Crystal	Symmetry	Case	Functional	Remark	Result
NiAs-type NbS	P63/mmc	W substituting for Nb, 1 in 24	HISS	-	N(E) within ~0.4 eV of E<sub>F</sub> 0.474 states/eV per atom
orthorhombic Ca<sub>2</sub>Cs<sub>2</sub>H<sub>2</sub>ClF<sub>3</sub>	Fmmm	-	HSE06	-	calculated E<sub>g</sub> 5.12 eV
tetragonal Al<sub>5</sub>ZnCo<sub>4</sub>	P4/mmm	-	BEEF-vdW	-	N(E) within ~0.2 eV of E<sub>F</sub> 0.518 states/eV per atom
monoclinic Ga<sub>4</sub>N<sub>2</sub>PAs	Cm	-	r2SCAN	-	lattice parameter a 13.34 Å; unit-cell parameter b 3.539 Å; unit-cell parameter c 6.163 Å
tetragonal Y<sub>4</sub>CS<sub>3</sub>	I4/mmm	(1 0 0) face, 8.1 Å film	HSE06	-	electron work function 2.29 eV
Al6PAs5	C222	neutral Al vacancy (next to 4 As), 48-atom cell	LDA	doubtful: the moment doesn't fit the electron count, so bands are partly filled on this k-mesh	calculated width of the largest electronic gap close to E<sub>F</sub> 1.026 eV; calculated ε(lowest unoccupied) − ε(highest occupied) 0.000 eV
tetragonal AlAu<sub>4</sub>Ti<sub>3</sub>	I4/mmm	-	PBEsol	without LO-TO splitting	highest phonon wavenumber at q = 0 (without LO–TO splitting) 267 cm^-1
Na2LiCa6N3Se3	C2/m	-	r2SCAN	-	formation energy from the elements -1.30 eV/atom